DFT results

[r2SCAN] low-density a-InGaZnO4 (ρ = 4.75 g/cm³), Zn atom (bonded to 3 O; 3.21 Å from the defect) at an O vacancy holding one H (charge -1; as H on metal; the missing O was bonded to 1 In and 2 Ga; nearest metals Ga at 1.6 Å, Ga at 1.8 Å, In at 2.3 Å, Zn at 3.2 Å and Zn at 3.2 Å) (remark: not checked against measurements; a learned potential made the glass; metals trap two of the electrons, and in HSE06 such forms are almost never as stable as charge +1; without the cell's charged background, about 0.2 eV higher per unit of positive charge; with the core hole its sign may differ): initial-state Zn 1s core-level shift (CLS) from the mean Zn binding energy in the defect-free film = 0.89 eV, Zn 1s binding energy shift in the initial-state approximation, relative to the same atom without the defect = 0.06 eV
[r2SCAN] amorphous In-Ga-Zn-O (In:Ga:Zn = 1:1:4), Zn atom (bonded to 4 O; 3.77 Å from the defect) at an O vacancy holding one H (charge +1; as H on metal; the missing O was bonded to 4 Zn; nearest metals Zn at 2.0 Å, Zn at 2.0 Å, Zn at 2.0 Å, Zn at 3.0 Å and Zn at 3.4 Å) (remark: not checked against measurements; a learned potential made the glass; without the cell's charged background, about 0.2 eV higher per unit of positive charge; with the core hole its sign may differ): initial-state Zn 1s core-level shift (CLS) from the mean Zn binding energy in the defect-free film = 0.00 eV, Zn 1s binding energy shift in the initial-state approximation, relative to the same atom without the defect = 0.07 eV
[r2SCAN] a-InZnO (In:Zn = 1:3), Zn atom (bonded to 5 O; 2.34 Å from the defect) at interstitial H (charge +1; as a hydroxyl; nearest metals Zn at 2.3 Å, Zn at 2.3 Å, Zn at 2.5 Å, Zn at 2.5 Å and In at 2.6 Å) (remark: not checked against measurements; a learned potential made the glass; without the cell's charged background, about 0.2 eV higher per unit of positive charge; with the core hole its sign may differ): initial-state Zn 1s core-level shift (CLS) from the mean Zn binding energy in the defect-free film = 0.06 eV, Zn 1s binding energy shift in the initial-state approximation, relative to the same atom without the defect = 0.20 eV
[r2SCAN] amorphous In-Ga-Zn-O (In:Ga:Zn = 5:1:3), Zn atom (bonded to 4 O; 2.80 Å from the defect) at interstitial H (charge -1; as H on metal; nearest metals In at 1.8 Å, Ga at 2.0 Å, Ga at 2.6 Å, Zn at 2.8 Å and In at 3.4 Å) (remark: not checked against measurements; a learned potential made the glass; usually not the lowest form at this charge; without the cell's charged background, about 0.2 eV higher per unit of positive charge; with the core hole its sign may differ): initial-state Zn 1s core-level shift (CLS) from the mean Zn binding energy in the defect-free film = 0.22 eV, Zn 1s binding energy shift in the initial-state approximation, relative to the same atom without the defect = -0.08 eV
[r2SCAN] a-GaZnO (Ga:Zn = 1:5), Zn atom (bonded to 4 O; 3.60 Å from the defect) at an O vacancy (charge 0; the missing O was bonded to 4 Zn; nearest metals Zn at 1.5 Å, Zn at 1.6 Å, Zn at 2.3 Å, Zn at 2.4 Å and Zn at 3.6 Å) (remark: not checked against measurements; a learned potential made the glass; with the core hole its sign may differ): initial-state Zn 1s core-level shift (CLS) from the mean Zn binding energy in the defect-free film = -0.50 eV, Zn 1s binding energy shift in the initial-state approximation, relative to the same atom without the defect = 0.02 eV
[r2SCAN] amorphous In-Ga-Zn-O (In:Ga:Zn = 1:1:2), Zn atom (bonded to 4 O; 3.53 Å from the defect) at an O vacancy holding one H (charge +1; as H on metal; the missing O was bonded to 1 Ga and 2 Zn; nearest metals Ga at 1.8 Å, Zn at 2.0 Å, Zn at 2.5 Å, Zn at 3.5 Å and Zn at 3.7 Å) (remark: not checked against measurements; a learned potential made the glass; without the cell's charged background, about 0.2 eV higher per unit of positive charge; with the core hole its sign may differ): initial-state Zn 1s core-level shift (CLS) from the mean Zn binding energy in the defect-free film = 0.03 eV, Zn 1s binding energy shift in the initial-state approximation, relative to the same atom without the defect = 0.13 eV
[r2SCAN] amorphous In-Ga-Zn-O (In:Ga:Zn = 2:1:1), Zn atom (bonded to 4 O; 3.44 Å from the defect) at an O vacancy holding one H (charge -1; as H on metal; the missing O was bonded to 1 Ga and 2 Zn; nearest metals Zn at 1.6 Å, Ga at 1.6 Å, Zn at 2.2 Å, Zn at 2.6 Å and In at 3.3 Å) (remark: not checked against measurements; a learned potential made the glass; the structure isn't a minimum in HSE06; it may ionize in a larger cell; metals trap two of the electrons, and in HSE06 such forms are almost never as stable as charge +1; without the cell's charged background, about 0.2 eV higher per unit of positive charge; with the core hole its sign may differ): initial-state Zn 1s core-level shift (CLS) from the mean Zn binding energy in the defect-free film = -0.33 eV, Zn 1s binding energy shift in the initial-state approximation, relative to the same atom without the defect = 0.03 eV
[r2SCAN] amorphous In-Ga-Zn-O (In:Ga:Zn = 1:3:6), Zn atom (bonded to 4 O; 3.72 Å from the defect) at interstitial H (charge -1; as a hydroxyl; nearest metals Zn at 2.4 Å, Zn at 2.4 Å, Zn at 2.6 Å, Ga at 2.7 Å and Ga at 2.8 Å) (remark: not checked against measurements; a learned potential made the glass; metals trap two of the electrons, and in HSE06 such forms are almost never as stable as charge +1; includes a lasting rearrangement of the glass; without the cell's charged background, about 0.2 eV higher per unit of positive charge; with the core hole its sign may differ): initial-state Zn 1s core-level shift (CLS) from the mean Zn binding energy in the defect-free film = 0.02 eV, Zn 1s binding energy shift in the initial-state approximation, relative to the same atom without the defect = 0.11 eV